Simulation summary

| formula | case | method | remark | result |
|---|---|---|---|---|
| monoclinic (P21/c) Hf0.5Zr0.5O2 | clamped to the polar phase's (011) plane at +3% biaxial strain, in its own lowest orientation, one quasi-random Hf16Zr16O64 cell | PBEsol | not checked against measurements | average low-frequency dielectric constant at constant strain 21.4; static permittivity normal to the film (at fixed strain, with its long axis at about 45° to the film's normal, its twofold axis in the film's plane and the normal within its obtuse angle) 22.0; mean electronic dielectric constant 5.35; lowest principal static κ at fixed strain 17.9; intermediate principal static κ at fixed strain 23.1; highest principal static relative permittivity at constant strain 23.3 |
| TiO2 (anatase, 8 f.u. cell, 4 Ce in place of Ti) | one quasi-random cell, stress-free, space group P21, the ideal anatase cell's axes a ≤ b, single domain at 0 K and fixed strain | PBEsol | the same calculation in r2SCAN+rVV10 missed its lab check; the anatase cell is probably only metastable; the anatase cell is partly reconstructed; functionals disagree on how polar it is | isotropic average of the static dielectric tensor 27.5; static εr (E ∥ a) 27.0; εb(0) 27.0; εc(0) 28.6 |
| P21/c monoclinic phase of ZrO2 with Ge dopants occupying 6.25% of cation sites | clamped to the polar phase's (111) plane at -2% biaxial strain, in its own lowest orientation, one quasi-random Zr30Ge2O64 cell | r2SCAN+rVV10 | not checked against measurements; the monoclinic phase is strongly distorted | average low-frequency dielectric constant at constant strain 22.3; static permittivity normal to the film at fixed strain, with its long axis at about 55° to the film's normal, its twofold axis at about 55° to the film's normal and the normal within its acute angle 20.2; mean electronic dielectric constant 4.84; lowest principal static κ at fixed strain 16.3; intermediate principal static κ at fixed strain 21.8; highest principal static relative permittivity at constant strain 28.6 |
| HfO2 in the tetragonal P42/nmc structure with Mn replacing 9.38% of the cations, charge-balanced by vacancies on 4.69% of the O sites | stress-free, one quasi-random Hf29Mn3O61 cell | LDA | the same calculation in r2SCAN+rVV10 missed its lab check; the tetragonal cell is distorted, and is tetragonal only on average | average low-frequency dielectric constant at constant strain 25.3; lowest principal static κ at fixed strain 24.0; intermediate principal static κ at fixed strain 25.0; highest principal static relative permittivity at constant strain 26.9 |
| tetragonal-phase HfO2 with space group P42/nmc | clamped to the polar phase's (101) plane at 0% biaxial strain, in its own lowest orientation | PBEsol | the same calculation in r2SCAN+rVV10 missed its lab check; functionals disagree widely | average low-frequency dielectric constant at constant strain 78.5; clamped static out-of-plane κ for a fourfold axis about 45° to the film normal 65.4; lowest principal static κ at fixed strain 17.9; intermediate principal static κ at fixed strain 103.4; highest principal static relative permittivity at constant strain 114.1 |
| tetragonal (P42/nmc) HfO2 with Mg on 3.12% of the cation sites and compensating vacancies on 1.56% of the O sites | clamped to the polar phase's (001) plane at -3% biaxial strain, in its own lowest orientation, one quasi-random Hf31MgO63 cell | r2SCAN | the same calculation in r2SCAN+rVV10 missed its lab check; the tetragonal cell is distorted, and is tetragonal only on average | average low-frequency dielectric constant at constant strain 29.4; out-of-plane static dielectric constant at fixed strain, with the fourfold axis along the film normal 18.1; lowest principal static κ at fixed strain 18.1; intermediate principal static κ at fixed strain 28.7; highest principal static relative permittivity at constant strain 41.3 |
| rutile TiO2 supercell (8 formula units) containing 1 oxygen vacancy and 2 Al substituting for Ti | lowest arrangement found, (100) film at -1% biaxial strain, space group P1, the ideal rutile cell's axes, single domain at 0 K and fixed strain | PBEsol | the same calculation in r2SCAN+rVV10 missed its lab check; undoped rutile TiO2 comes out much too soft | isotropic average of the static dielectric tensor 42.1; out-of-plane ε(0) 29.9; static εr (E ∥ a) 29.9; εb(0) 28.4; εc(0) 68.1 |
| ZrO2 in the tetragonal P42/nmc structure with Ga replacing 6.25% of the cations, charge-balanced by vacancies on 1.56% of the O sites | clamped to the polar phase's (111) plane at -1% biaxial strain, in its own lowest orientation, one quasi-random Zr30Ga2O63 cell | PBEsol | the same calculation in r2SCAN+rVV10 missed its lab check; functionals disagree widely | average low-frequency dielectric constant at constant strain 46.1; clamped static out-of-plane κ for a fourfold axis about 55° to the film normal 55.6; lowest principal static κ at fixed strain 20.4; intermediate principal static κ at fixed strain 45.9; highest principal static relative permittivity at constant strain 72.0 |
| rutile TiO2 supercell (8 formula units) containing 1 oxygen vacancy and 2 Al substituting for Ti | lowest arrangement found, (110) film strained 50% of the way to the lattice of MoO2, space group Cm, the ideal rutile cell's axes a ≤ b, single domain at 0 K and fixed strain | PBEsol | the same calculation in r2SCAN+rVV10 missed its lab check; the cell is polar, so this may be a frozen ferroelectric's response; undoped rutile TiO2 comes out much too soft | isotropic average of the static dielectric tensor 64.7; out-of-plane ε(0) 33.5; static εr (E ∥ a) 40.6; εb(0) 40.6; εc(0) 113 |
| P21/c monoclinic phase of HfO2 with Ti dopants occupying 6.25% of cation sites | clamped to the polar phase's (001) plane at -1% biaxial strain, in its own lowest orientation, one quasi-random Hf30Ti2O64 cell | r2SCAN+rVV10 | not checked against measurements | average low-frequency dielectric constant at constant strain 18.0; static relative permittivity perpendicular to the film plane, strain held fixed, long axis along the normal and twofold axis lying in the plane 15.1; mean electronic dielectric constant 4.74; lowest principal static κ at fixed strain 14.6; intermediate principal static κ at fixed strain 19.3; highest principal static relative permittivity at constant strain 20.2 |
| Lu/Ta co-substituted HfO2 (monoclinic, P21/c) with cation fractions of 3.12% and 3.12%, respectively | stress-free, one quasi-random Hf30LuTaO64 cell | r2SCAN | - | average low-frequency dielectric constant at constant strain 17.9; lowest principal static κ at fixed strain 14.7; intermediate principal static κ at fixed strain 18.5; highest principal static relative permittivity at constant strain 20.4 |
| polar orthorhombic (Pca21) HfO2 with V on 6.25% of the cation sites and N on 3.12% of the anion sites | stress-free, one quasi-random Hf30V2O62N2 cell | HSE06 | - | average low-frequency dielectric constant at constant strain 22.6; static relative permittivity εr along the long axis a at constant strain 19.6; constant-strain static dielectric constant, b-axis component 23.8; ε33^S (static, polar axis c) 24.4 |
| perovskite SrTiO3 with 1 Sr replaced by La and 1 Ti by Al in a supercell of 4 formula units | lowest arrangement found, (001) film at -3% biaxial strain, space group P2, pseudocubic axes a ≤ b, single domain at 0 K and fixed strain | PBEsol | the same calculation in r2SCAN+rVV10 missed its lab check; for one orientation of the dopants; omits the quantum motion that keeps real SrTiO3 non-polar | isotropic average of the static dielectric tensor 85.6; out-of-plane ε(0) 139; static εr (E ∥ a) 48.7; εb(0) 69.5; εc(0) 139 |
| TiO2 (anatase, 8 f.u. cell, 1 Hf in place of Ti) | (001) film at 0% biaxial strain, space group P-42m, the ideal anatase cell's axes a ≤ b, single domain at 0 K and fixed strain | r2SCAN+rVV10 with PBEsol's Born charges and ε∞ | this method missed its lab check | isotropic average of the static dielectric tensor 55.9; out-of-plane ε(0) 25.1; static εr (E ∥ a) 71.3; εb(0) 71.3; εc(0) 25.1 |
| P21/c monoclinic phase of HfO2 with Ce dopants occupying 3.12% of cation sites | stress-free, one quasi-random Hf31CeO64 cell | r2SCAN | - | average low-frequency dielectric constant at constant strain 18.1; lowest principal static κ at fixed strain 15.0; intermediate principal static κ at fixed strain 18.7; highest principal static relative permittivity at constant strain 20.6 |
| ZrO2, tetragonal, S.G. P42/nmc, 6.25% of cation sites occupied by Ce | clamped to the polar phase's (111) plane at +3% biaxial strain, in its own lowest orientation, one quasi-random Zr30Ce2O64 cell | LDA | the same calculation in r2SCAN+rVV10 missed its lab check; the tetragonal cell is distorted, and is tetragonal only on average | average low-frequency dielectric constant at constant strain 30.2; clamped static out-of-plane κ for a fourfold axis about 55° to the film normal 26.1; lowest principal static κ at fixed strain 22.2; intermediate principal static κ at fixed strain 30.4; highest principal static relative permittivity at constant strain 38.1 |